Simulation summary

crystal & space group & system & functional & remark & result \\
\hline
gallium mononitride (GaN) & F$\bar{4}$3m & Ge_N at the (111) intrinsic stacking fault, net charge -1 e & PBEsol on r2SCAN geometries & not checked against measurements & dopant segregation energy at the site closest to the fault plane, taken from the side of the polar fault with the lower dopant energy, negative values meaning segregation is favored 0.177 eV; minimum segregation energy over sites near the planar fault, for the side of the polar fault on which the defect has the lower energy, negative if bound to the fault 0.056 eV \\
m-hafnium(IV) oxide & - & Cr$_{\mathrm{Hf}}$ defect, net spin moment: 3 μB for charge -1, 4 μB for charge -2 & HSE & one vibration describes it poorly; such barriers missed their lab check, and real ones can be far lower & classical electron capture barrier at charge -1 from the configuration coordinate diagram 0.01 eV; electron capture barrier from Marcus theory (initial charge state -1) 0.05 eV \\
ligand-exchange pathway from NbCl$_5$ + SiH(CH$_3$)$_3$ to NbHCl$_4$ + SiCl(CH$_3$)$_3$ in the gas phase & - & - & ωB97M-V//ωB97X-D3(BJ) & not checked against measurements & enthalpy of reaction at 298 K -22.3 kJ mol⁻¹; reaction free energy ΔG at 100 °C and 1 bar -27.4 kJ mol⁻¹; reaction free energy ΔG at 200 °C and 1 bar -29.0 kJ mol⁻¹; reaction free energy ΔG at 300 °C and 1 bar -30.7 kJ mol⁻¹; reaction free energy ΔG at 400 °C and 1 bar -32.5 kJ mol⁻¹ \\
glassy InGaZnO$_4$ & - & O atom (bonded to 3 In and 1 Zn at 2.08 to 2.21 Å), pristine, quenched model 5 & r²SCAN & such values missed their lab check; a learned potential made the glass & oxygen-17 quadrupolar coupling C_Q 3.22 MHz; EFG asymmetry parameter η 0.67 \\